First-principles data

At the r2SCAN+rVV10 level, BiAsSe3 in R3m shows an exfoliation energy of 19.9 meV/Å², an exfoliation energy of 54 meV/atom and a layer step in vacuum level of 0.05 eV.

At the r2SCAN+rVV10 level, V₃IrTe₈ in C2/m shows an exfoliation energy of 21.5 meV/Å², an exfoliation energy of 82 meV/atom, an exfoliation energy from a better stacking of 21.7 meV/Å², a layer work function of 5.05 eV and a layer thickness between outermost nuclei of 3.78 Å.

According to r2SCAN+U+rVV10, MnCdI₄ in C2/m has an exfoliation energy of 12.7 meV/Å², an exfoliation energy of 65 meV/atom and a layer ionisation energy of 6.34 eV.

At the r2SCAN+rVV10 level, Ge₄As₂Te₇ in R3̄m shows an exfoliation energy of 20.6 meV/Å², an exfoliation energy of 23 meV/atom and a layer ionisation energy of 4.45 eV.

At the r2SCAN+rVV10 level, lithium chloride monoammoniate in Cmc2₁ shows an exfoliation energy of 23.5 meV/Å², an exfoliation energy of 41 meV/atom, a layer ionisation energy of 5.87 eV, a layer electron affinity of 0.70 eV and a layer thickness between outermost nuclei of 6.01 Å.

At the r2SCAN+rVV10 level, AuSb2S2 in P21/m shows an exfoliation energy of 23.8 meV/Å², an exfoliation energy of 121 meV/atom, a layer states at Fermi level of 0.15 per eV per atom, a layer work function of 4.21 eV and a layer thickness between outermost nuclei of 2.60 Å.

At the r2SCAN+rVV10 level, LaIBrF in R3m shows an exfoliation energy of 12.2 meV/Å², an exfoliation energy of 48 meV/atom, a layer step in vacuum level of 0.02 eV and a layer thickness between outermost nuclei of 4.19 Å.

At the r2SCAN+rVV10 level, AcH₂Br in P3̄m1 shows an exfoliation energy of 12.1 meV/Å², an exfoliation energy of 23 meV/atom and a layer ionisation energy of 6.74 eV.